DFT results

r2SCAN+rVV10 predicts that CdBa2S2I2 (I4/mmm, No. 139) has an electron effective mass m* of 0.35 mₑ. DFT (r2SCAN) gives Ca2SrH6 (Immm, No. 71) an electron effective mass m* of 0.55 mₑ. r2SCAN+rVV10 gives CdSrRbBr5 (C2/c, No. 15) an electron effective mass m* of 0.45 mₑ. DFT (r2SCAN) predicts that cubic SrF2 (Fm-3m) has an electron effective mass m* of 0.53 mₑ. r2SCAN+rVV10 gives CsScGeBr6 (P312) an electron effective mass m* of 42.00 mₑ. DFT (r2SCAN) predicts that La(HCO2)3 (R3m) has an electron effective mass m* of 2.60 mₑ. r2SCAN+rVV10 gives MoTe3 (P2_1/c, No. 14) an electron effective mass m* of 0.97 mₑ. r2SCAN+rVV10 predicts that 6H-RbMgCl3 (P63/mmc) has an electron effective mass m* of 0.45 mₑ. DFT (r2SCAN) gives Fr4AmO5 (C2) an electron effective mass m* of 23.00 mₑ. r2SCAN+rVV10 predicts that NpLiSbS4 (Imma, No. 74) has an electron effective mass m* of 8.10 mₑ. DFT (r2SCAN) predicts that VTiCrSe4 (Cm, No. 8) has an electron effective mass m* of 1.70 mₑ. r2SCAN+rVV10 predicts that C16H13Br4N (P-1, No. 2) has an electron effective mass m* of 7.00 mₑ. DFT (r2SCAN) predicts that MgAgKF4 (I4mm, No. 107) has an electron effective mass m* of 0.64 mₑ. r2SCAN+rVV10 predicts that YLiCsCl5 (C2/c, No. 15) has an electron effective mass m* of 2.00 mₑ. r2SCAN+rVV10 predicts that AgNH3I (P2_1/m, No. 11) has an electron effective mass m* of 0.32 mₑ. r2SCAN+rVV10 predicts that AuLaSrSeS2 (Cmcm, No. 63) has an electron effective mass m* of 0.37 mₑ. r2SCAN+rVV10 predicts that TaRb2SeCl5 (I4mm, No. 107) has an electron effective mass m* of 1.90 mₑ. DFT (r2SCAN) predicts that Ti3Sc4O12 (P1, No. 1) has an electron effective mass m* of 4.50 mₑ. DFT (r2SCAN) gives K2CaSi4O10 (P-1) an electron effective mass m* of 0.53 mₑ. r2SCAN+rVV10 gives PaRb3Se4 (Cmmm, No. 65) an electron effective mass m* of 7.90 mₑ. DFT (r2SCAN) gives CoSbP (Pbca, No. 61) an electron effective mass m* of 1.00 mₑ. r2SCAN+rVV10 predicts that C36H29N3O8 (P1, No. 1) has an electron effective mass m* of 1.80 mₑ. r2SCAN+rVV10 predicts that C10H17N5O5 (P21) has an electron effective mass m* of 8.30 mₑ. r2SCAN+rVV10 predicts that LiNaRbSb (R3m, No. 160) has an electron effective mass m* of 0.19 mₑ.